c-Si, substitutional platinum dopant neighboring a lithium interstitial defect (Pt_Si–Li_i), charge +1, atom: Si with 1 Pt at 2.36 Å, 3 Si at 2.38 Å and 1 Li at 2.68 Å, 2.4 Å from the defect; PBEsol ΔSCF on r²SCAN geometries (remark: such values missed their lab check; the ground state's spin is unsure; one k-point can split like atoms by about 0.3 eV; the frozen core may make Si's shifts 10 to 20% too large; less sure, as charge may have moved towards the hole); change in silicon 2p binding energy from its perfect-crystal value 0.37 eV
SiO2/strained-Si0.75Ge0.25(001) (in-plane lattice constant of Si), Si atom (bonded to 1 H at 1.70 Å, 3 Si at 2.32 to 2.33 Å and 1 Ge at 2.56 Å; bonded to the added H; 7.7 Å into the Si0.75Ge0.25 from the interface) at interstitial H (charge -1; 8.7 Å into the Si0.75Ge0.25 from the interface) in a stack; r²SCAN ΔSCF on HSE06 geometries (remark: atoms' shifts narrowly missed their lab check; one small model of the interface; the alloy is an ordered stand-in; the frozen core made Si's shifts 12% too large in test molecules); Si 2p XPS chemical shift relative to the average binding energy inside defect-free Si0.75Ge0.25 -0.49 eV
HfO2/SiO2 (IL)/Si(001), Si atom (bonded to 1 O at 1.62 Å and 3 Si at 2.32 to 2.35 Å; bonded to the added O; 4.7 Å into the Si from the Si/SiO2 interface at the channel's upper face) at interstitial O (charge 0; 3.5 Å into the Si from the Si/SiO2 interface at the channel's upper face) in a stack; PBEsol ΔSCF on HSE06 geometries (remark: atoms' shifts narrowly missed their lab check; one small model of the interface; the frozen core made Si's shifts 12% too large in test molecules); ΔE_B(Si 2p) referenced to the mean E_B inside the Si without the defect 0.60 eV; initial-state contribution to the Si 2p core-level shift relative to the mean line position inside the defect-free Si 0.30 eV; ΔBE(Si 2p), final-state term, w.r.t. mean line inside defect-free Si 0.30 eV
wurtzite AlN (space group #186), gallium on the aluminum site neighboring silicon on the aluminum site (GaAl–SiAl), charge +1, atom: Si with 4 N at 1.77 to 1.78 Å, part of the defect; PBEsol ΔSCF on r²SCAN geometries (remark: such values missed their lab check; the frozen core may make Si's shifts 10 to 20% too large); Si 2p binding energy minus that of silicon substituting for aluminum in charge state +1 -0.05 eV
Si4O5N2/Si(001), Si atom (bonded to 1 F at 1.58 Å, 2 O at 1.64 to 1.66 Å and 1 N at 1.76 Å; bonded to the added F; 2.5 Å into the amorphous Si4O5N2 from the interface) at an O vacancy with added 2 F (charge 0; 1.5 Å into the amorphous Si4O5N2 from the interface) in a stack; HSE06 ΔSCF (remark: atoms' shifts narrowly missed their lab check; one small model of the interface; the frozen core made Si's shifts 12% too large in test molecules; includes this model's interface dipole); ΔE_B(Si 2p) referenced to the mean E_B inside the Si without the defect 4.35 eV
nitrided SiO2/4H-SiC (polar faces), Si atom (bonded to 4 O at 1.60 to 1.75 Å; 2.5 Å from the defect's centre; 4.6 Å into the amorphous SiO2 from the interface at the Si face (0001) of 4H-SiC) at an O vacancy (charge +2; 5.4 Å into the amorphous SiO2 from the interface at the C face (000-1) of 4H-SiC) in a stack; r²SCAN ΔSCF on HSE06 geometries (remark: atoms' shifts narrowly missed their lab check; one small model of the interface; not converged with the cell's size; the frozen core made Si's shifts 12% too large in test molecules; includes this model's interface dipole); ΔBE(Si 2p) vs. the interior average of defect-free 4H-SiC 4.37 eV
4H-SiC, silicon-on-carbon antisite defect neighboring an oxygen interstitial defect (Si_C–O_i), 4H polytype, charge 0, on the C site with 4 Si at 1.89 Å, atom: Si with 1 O at 1.61 Å and 3 Si at 2.11 to 2.14 Å, part of the defect; HSE06 ΔSCF on r²SCAN geometries (remark: such values missed their lab check; the frozen core may make Si's shifts 10 to 20% too large); Si 2p BE shift referenced to the mean over Si sites in the pristine host -2.27 eV
nitrogen-containing SiO2 on the (001) surface of silicon, Si atom (bonded to 4 O at 1.61 to 1.63 Å; bonded to the added O; 5.7 Å into the amorphous SiO2 from the other interface) at a Si dangling bond (backed by three O) with added OH (charge 0; 5.4 Å into the amorphous SiO2 from the interface) in a stack; PBEsol ΔSCF on HSE06 geometries (remark: atoms' shifts narrowly missed their lab check; one small model of the interface; the frozen core made Si's shifts 12% too large in test molecules); XPS binding-energy shift of Si 2p from the same atom's defect-free value 0.39 eV; initial-state contribution to the Si 2p core-level shift relative to the same atom without the defect 0.29 eV; Si 2p chemical shift due to final-state effects, relative to the same atom in the defect-free system 0.10 eV
Hf0.5Zr0.5O2/SiO2 (IL)/Si(001), Si atom (bonded to 4 O at 1.60 to 1.68 Å; 3.9 Å from the defect's centre; 2.6 Å into the amorphous SiO2 from the SiO2/Hf0.5Zr0.5O2 interface nearest the channel's lower face) at interstitial H (charge +1; 2.8 Å into the amorphous SiO2 from the SiO2/Hf0.5Zr0.5O2 interface nearest the channel's lower face) in a stack; r²SCAN ΔSCF on HSE06 geometries (remark: atoms' shifts narrowly missed their lab check; one small model of the interface; the frozen core made Si's shifts 12% too large in test molecules; includes this model's interface dipole); ΔE_B(Si 2p) referenced to the mean E_B inside the Si without the defect 4.95 eV
ZrO2/SiO2 (IL)/Si(001), Si atom (bonded to 1 H at 1.48 Å, 2 O at 1.62 to 1.63 Å and 1 Si at 2.38 Å; bonded to the added H; 0.2 Å into the amorphous SiO2 from the Si/SiO2 interface at the channel's upper face) at interstitial H (charge 0; spin moment 1 μB; 1.3 Å into the amorphous SiO2 from the Si/SiO2 interface at the channel's upper face) in a stack; HSE06 ΔSCF (remark: atoms' shifts narrowly missed their lab check; one small model of the interface; the mean of any spin-split line; the frozen core made Si's shifts 12% too large in test molecules; includes this model's interface dipole); ΔE_B(Si 2p) referenced to the mean E_B inside the Si without the defect 1.94 eV
HfO2 (monoclinic, (001) orientation) on SiO2 (amorphous), Si atom (bonded to 1 F at 1.67 Å and 2 O at 1.70 to 1.86 Å; bonded to the added F; 1.8 Å into the amorphous SiO2 from the interface) at an O vacancy with added 2 F (charge -2; 0.2 Å into the amorphous SiO2 from the interface) in a stack; r²SCAN ΔSCF on HSE06 geometries (remark: atoms' shifts narrowly missed their lab check; one small model of the interface; atoms move off their sites; the frozen core made Si's shifts 12% too large in test molecules); XPS binding-energy shift of Si 2p from the same atom's defect-free value -3.07 eV
Al2O3/Si(001), Si atom (bonded to 1 H at 1.67 Å and 4 Si at 2.35 to 2.53 Å; bonded to the added H; 8.4 Å into the Si from the interface) at interstitial H (charge -1; 7.4 Å into the Si from the interface) in a stack; PBEsol ΔSCF on HSE06 geometries (remark: atoms' shifts narrowly missed their lab check; one small model of the interface; the frozen core made Si's shifts 12% too large in test molecules); XPS binding-energy shift of Si 2p from the same atom's defect-free value -0.43 eV; initial-state contribution to the Si 2p core-level shift relative to the same atom without the defect -0.44 eV; Si 2p chemical shift due to final-state effects, relative to the same atom in the defect-free system 0.01 eV
o-Hf0.5Zr0.5O2(100) on a-SiO2, Si atom (bonded to 2 O at 1.65 to 1.74 Å, 1 Hf at 2.60 Å and 1 Zr at 2.76 Å; 1.0 Å from the defect's centre; 0.1 Å into the amorphous SiO2 from the interface) at an O vacancy (charge -2; 0.4 Å into the orthorhombic Hf0.5Zr0.5O2 from the interface) in a stack; PBEsol ΔSCF on HSE06 geometries (remark: atoms' shifts narrowly missed their lab check; one small model of the interface; the alloy is an ordered stand-in; the frozen core made Si's shifts 12% too large in test molecules); XPS binding-energy shift of Si 2p from the same atom's defect-free value -3.74 eV; initial-state contribution to the Si 2p core-level shift relative to the same atom without the defect -2.73 eV; Si 2p chemical shift due to final-state effects, relative to the same atom in the defect-free system -1.01 eV
amorphous SiO2 on a rutile SnO2(101) substrate, Si atom (bonded to 4 O at 1.60 to 1.61 Å; 5.2 Å into the amorphous SiO2 from the interface) in a stack; r²SCAN ΔSCF on HSE06 geometries (remark: atoms' shifts narrowly missed their lab check; one small model of the interface; the frozen core made Si's shifts 12% too large in test molecules); Si 2p core-level shift with respect to the mean binding energy in the a-SiO2 interior -0.11 eV
hexagonal La2O3 (space group P-3m1), Si on La's site next to Sr on La's site, charge -2, atom: Si with 3 O at 1.71 to 1.82 Å, part of the defect; PBEsol ΔSCF on r²SCAN geometries (remark: such values missed their lab check; the frozen core may make Si's shifts 10 to 20% too large); Si 2p binding energy minus that of silicon substituting for lanthanum in charge state +1 -1.52 eV
ZrSiO4 (space group I41/amd), F on O's site next to a vacancy of O, charge +1, atom: Si with 2 O at 1.64 to 1.65 Å and 1 F at 1.78 Å, 1.3 Å from the defect; PBEsol ΔSCF on r²SCAN geometries (remark: such values missed their lab check; the frozen core may make Si's shifts 10 to 20% too large); change in silicon 2p binding energy from its perfect-crystal value 0.01 eV